[r2SCAN meta-GGA] hexagonal niobium diboride (#191), interstitial Pd diffusion: m_Pd, lowest-energy state = 0 μ_B, defect relaxation volume in the ground state = 23.6 Å^3, shortest Pd–B interatomic distance in the most stable configuration = 2.01 Å